{"compound": "La2PtSi3", "space_group": "Fmmm", "method": "r2SCAN meta-GGA", "position of the reflectivity dip [nm]": 440, "R at the reflectance dip [%]": 43}
{"compound": "MgZr2Ni2", "space_group": "P4/mbm", "method": "r2SCAN meta-GGA", "position of the reflectivity dip [nm]": 510, "R at the reflectance dip [%]": 50}
{"compound": "Y2Pt2Ga", "space_group": "Immm", "method": "r2SCAN meta-GGA", "position of the reflectivity dip [nm]": 400, "R at the reflectance dip [%]": 30}
{"compound": "Sc4Ru2PdGa", "space_group": "R-3m", "method": "r2SCAN meta-GGA", "position of the reflectivity dip [nm]": 450, "R at the reflectance dip [%]": 41}